Li at the Σ5 (210)/[001] symmetric tilt GB in body-centred cubic Mo, one solute atom per 0.89 nm²
functional: DFT-PBEsol
remark: the same calculation in r2SCAN missed its lab check
segregation energy from a substitutional site in bulk Mo (negative if bound) (most stable site): -0.44 eV

Rh at the Mo(001)/TiN(001) coincidence interface, substituting for Mo 1.8 Å from the interface plane, one solute atom per 0.79 nm², matched at 8:9 surface cells, rotated by 45°, TiN strained by -0.7% and -0.7%
functional: DFT-r2SCAN
remark: not checked against measurements; an idealized interface, with no sites tried inside the TiN
segregation energy from a substitutional site in bulk Mo (negative if bound): -2.61 eV